MoBr4* + H* → MoBr3* + HBr* on Si-terminated Mo3Si(110) / rev-vdW-DF2 (remark: this method puts whole depositions too far uphill) / reaction energy with each species adsorbed separately 0.40 eV
clean Si(001)-2×1, strained by +3.0% in its plane, with its top layer of Bi, reaction 2 Bi (top layer) → Bi2(g) + a dimer vacancy (desorption of a group V dimer) at the two atoms of one dimer (bare Bi and bare Bi), 2.51 nm² cell / r2SCAN+rVV10 (remark: not checked against measurements; for the first to leave a perfect terrace) / reaction energy ΔEr to the isolated products 5.00 eV
a-SiCN:H with 39 at.% H (modeled as Si36N22C28H54), reaction Si-CH3 + HCl → Si-Cl + CH4 of one molecule with one Si-CH3 bond, lowest found in a search over such bonds / PBE0-D3(BJ) on r2SCAN+rVV10 geometries (remark: the same calculation in r2SCAN+rVV10 missed its lab check on reaction energies; the glass is a bond-switching model) / reaction energy E_rxn (w.r.t. the isolated molecule and bare glass, by-product outgassed, negative if downhill) -1.30 eV
reaction NH* + O* → OH* + N* on Al-terminated Al3Ta(110) / rev-vdW-DF2 (remark: not checked against measurements) / reaction energy with each species adsorbed separately 1.00 eV
surface reaction CH3CH* + O* ⟶ CH3C* + OH* on the Rh(211) slab / rev-vdW-DF2 (remark: not checked against measurements) / reaction energy with each species adsorbed separately -0.70 eV
organosilicate glass (SiCOH) with one methyl group to each Si (modelled as Si22C22O33H66), reaction Si-O + HF → Si-F + H-O of one molecule with one Si-O bond, lowest found in a search over such bonds / PBE0-D3(BJ) on r2SCAN+rVV10 geometries (remark: the same calculation in r2SCAN+rVV10 missed its lab check on reaction energies; the glass is a bond-switching model) / reaction energy relative to the gas-phase molecule and the pristine glass (negative = exothermic) -0.71 eV
cyclo[C(CC)CHCHC(CO)CHCH]* fragmentation to cyclo[C(CC)CHCHCCHCH]* + CO* on the (10-11) surface of ruthenium / optB88-vdW//rev-vdW-DF2 (remark: not checked against measurements) / reaction energy with each species adsorbed separately 0.07 eV
reaction chain-C6* → 2 CCC* on Al/Rh-terminated RhAl(110), chain-C6: a chain of bare carbon atoms / rev-vdW-DF2 (remark: not checked against measurements) / reaction energy with each species adsorbed separately 1.55 eV
amorphous HfO2 film surface with an areal OH density of 6.7/nm², reaction O-H* + Hf(NEtMe)4 → O-Hf(NEtMe)3* + HNEtMe (Hf(NEtMe)4 = tetrakis(ethylmethylamido)hafnium) at a full inhibitor layer of aniline (bound by aniline + OH* → C6H6N* + H2O; 4.2 per nm²), 1.19 nm² cell / rev-vdW-DF2//r2SCAN+rVV10 (remark: not checked against measurements; a surface atom is drawn up, over an unknown barrier; one patch of a glass that a learned potential made) / reaction energy with the products still adsorbed, referenced to the separated reactants 0.24 eV / ΔE_rxn (separated reactants → separated products) 0.48 eV
the reaction H2* + Br* → HBr* + H* on Mo(110) precovered with 6.2 Br per nm², 1.12 nm² cell / rev-vdW-DF2 (remark: not checked against measurements) / reaction energy with each species adsorbed separately 1.27 eV
CH2N* → CH2* + N* step on the Si-terminated PtSi(011) slab (axes b < a < c) / rev-vdW-DF2 (remark: not checked against measurements; the surface itself rearranges) / reaction energy with each species adsorbed separately 1.21 eV
clean platinum (111) surface, reaction RuCp2 → Ru(C5H5)* + C5H5* (RuCp2 = bis(cyclopentadienyl)ruthenium), 1.07 nm² cell / RPBE//r2SCAN+rVV10 (remark: not checked against measurements; its electronic state is in doubt) / ΔE, separated reactants → adsorbed products, annealed surface 0.09 eV
clean TiN (100) facet, reaction Hf(OiPr)4 → Hf(OiPr)3* + OiPr* (Hf(OiPr)4 = tetraisopropoxohafnium), 1.78 nm² cell / rev-vdW-DF2//r2SCAN+rVV10 (remark: not checked against measurements) / ΔE, separated reactants → adsorbed products, annealed surface -2.15 eV
(110) facet of MgF2, ligand transfer F* + BCl3 → Cl* + BFCl2, which hands Cl to a top Mg atom (originally bonded to 5 F), 1.58 nm² cell / r2SCAN+rVV10 (remark: not checked against measurements; the ligand ends on another atom) / ΔE_rxn (separated reactants → separated products) -0.26 eV
amorphous Si3N4, surface groups: 4.3 NH2/nm² + 4.3 NH/nm², reaction N-H* + HfCl4 → N-HfCl3* + HCl at a full inhibitor layer of butyltrihydroxysilane (bound by Si(nBu)(OH)3 + NH2* → SiC4H11O3* + NH3; 3.4 per nm²), 1.16 nm² cell / rev-vdW-DF2//r2SCAN+rVV10 (remark: not checked against measurements; its edge-sharing tetrahedra may be unusually reactive; one patch of a glass that a learned potential made; the separated products may be too high; the slab has a lower form) / ΔE_rxn (separated reactants → separated products) 1.21 eV
Si0.5Ge0.5(100)-2×1 capped with one Cl per dimer atom, etch step (*Ge)GeCl3 → *GeCl + GeCl2(g) (GeCl2 leaving; once the site has reacted with 2 Cl2), at a site where one Ge atom starts bonded to Cl at 2.17, Cl at 2.17, Cl at 2.18, Ge at 2.57 Å, 1.22 nm² cell / HSE06-D3(BJ)//r2SCAN+rVV10 (remark: r2SCAN+rVV10 missed its lab check on desorption; includes the strain of a crowded layer; one random arrangement of the alloy) / overall reaction energy to the desorbed products 0.40 eV / desorption energy of the volatile product 0.58 eV
hydroxylated (101) surface of α-cristobalite SiO2, 4.9 OH nm⁻², all single silanols, reaction Al-O-H* + Hf(NMe2)4 → Al-O-Hf(NMe2)3* + HNMe2 (next cycle's ligand exchange; following O-H* + AlMe3 → O-AlMe2* + CH4 and then O-AlMe2* + H2O → O-AlMe(OH)* + CH4 and then O-AlMe(OH)* + H2O → O-Al(OH)2* + CH4; the grafted Al is bonded to one O and one OH of the surface), 1.63 nm² cell / HSE06-D3(BJ)//r2SCAN+rVV10 (remark: not checked against measurements; other bonds change too) / ΔE_rxn from the separated reactants to the separated products -0.72 eV / energy of reaction from isolated reactants to adsorbed products, before any product desorbs -2.26 eV / desorption energy of the gas-phase product 1.54 eV
bare NiSi(010) slab cut from the Pnma cell with b as its shortest edge, reaction RuO4 → RuO3* + O*, 1.13 nm² cell / rev-vdW-DF2//r2SCAN+rVV10 (remark: not checked against measurements; a structure isn't fully relaxed; other bonds change too; the slab has a lower form) / ΔE, separated reactants → adsorbed products, annealed surface -8.16 eV
elementary step H2* → 2H* on Ir(111) in the presence of 7.8 CH* per nm², 1.03 nm² cell / optB88-vdW//rev-vdW-DF2 (remark: not checked against measurements) / reaction energy with each species adsorbed separately -0.46 eV
TiCl4* + Al* → TiCl3* + AlCl* on Al-terminated Al3Ti(110) / optB88-vdW//rev-vdW-DF2 (remark: this method puts whole depositions too far uphill) / reaction energy with each species adsorbed separately 0.12 eV
amorphous Ta2O5 film surface with an areal OH density of 4.7/nm², reaction Hf(NMe2)4 → HfC8H24N4(H2)* (in which the surface's O-H bond parts, with what it took from the surface in brackets; Hf(NMe2)4 = tetrakis(dimethylamido)hafnium), 1.27 nm² cell / r2SCAN+rVV10 (remark: not checked against measurements; one patch of a glass that a learned potential made; the slab has a lower form) / reaction energy with the products still adsorbed, referenced to the separated reactants -3.14 eV
surface-fluorinated α-Al2O3(0001), 15.3 F nm⁻², ligand transfer F* + AlCl(CH3)2 → CH3* + AlFCl(CH3), which hands CH3 to a top Al atom (originally bonded to 3 O and 3 F), 1.37 nm² cell / rev-vdW-DF2//r2SCAN+rVV10 (remark: not checked against measurements; a surface atom is also pulled from its site) / energy of reaction from the isolated reactants to the adsorbed products, without desorption 0.43 eV
the reaction CH2CH* → CH2C* + H* on Si-terminated MnP-type RhSi(011) (axes b < a < c) / RPBE//rev-vdW-DF2 (remark: not checked against measurements) / reaction energy with each species adsorbed separately 0.73 eV
[Al(N(CH3)2)2(acac)](ad) → [Al(N(CH3)2)(acac)](ad) + N(CH3)2(ad) on IrAl(110) (Al/Ir termination), acac: acetylacetonate / RPBE//rev-vdW-DF2 (remark: this method puts whole depositions too far uphill) / reaction energy with each species adsorbed separately -1.12 eV
dissociation of adsorbed SiCl3I into adsorbed SiCl3 and I on the Co/Si-terminated CoSi(100) surface / optB88-vdW//rev-vdW-DF2 (remark: not checked against measurements) / reaction energy with each species adsorbed separately -1.38 eV
CH2CCH* → CHCCH* + H* step on the Si-terminated IrSi(011) slab (axes b < a < c) / rev-vdW-DF2 (remark: not checked against measurements) / reaction energy with each species adsorbed separately 0.26 eV
RuH2* ⟶ RuH* + H* dissociation on the mixed Ru/Si-terminated (110) facet of RuSi (CsCl type) / r2SCAN+rVV10//rev-vdW-DF2 (remark: this method puts whole depositions too far uphill) / reaction energy with each species adsorbed separately 0.43 eV
SiN* → N* + Si* on Al/Ni-terminated NiAl(110) / r2SCAN+rVV10//rev-vdW-DF2 (remark: not checked against measurements) / reaction energy with each species adsorbed separately 0.32 eV
surface reaction CH3CNCH3* + O* ⟶ CH3NCCH2* + OH* on the Cu(111) slab / r2SCAN+rVV10//rev-vdW-DF2 (remark: not checked against measurements) / reaction energy with each species adsorbed separately 0.13 eV
OSG network (SiCOH) of composition Si27C18O45H54 with 1.5 silicon atoms per CH3 group, reaction Si-CH3 + H2S → Si-SH + CH4 of one molecule with one Si-CH3 bond, at one 1.84 Å bond picked for a low product, with the attacked Si bonded to 3 O and 1 C, and the leaving C to 3 H and 1 Si at angles of 110°, 111° and 111° to the bond / r2SCAN on r2SCAN+rVV10 geometries (remark: the same calculation in r2SCAN+rVV10 missed its lab check on reaction energies; the glass is a bond-switching model) / reaction energy E_rxn (w.r.t. the isolated molecule and bare glass, by-product outgassed, negative if downhill) -0.69 eV
the reaction cyclo[CCHCHCHCH]* → cyclo[CCCHCHCH]* + H* on Si-terminated ZrSi2(021) (axes c < a < b) / optB88-vdW//rev-vdW-DF2 (remark: not checked against measurements) / reaction energy with each species adsorbed separately -0.27 eV
splitting of chemisorbed CH3CH into adsorbed CH2CH and a hydrogen adatom on Si-terminated C54-type TiSi2(111) / RPBE//rev-vdW-DF2 (remark: not checked against measurements) / reaction energy with each species adsorbed separately 0.16 eV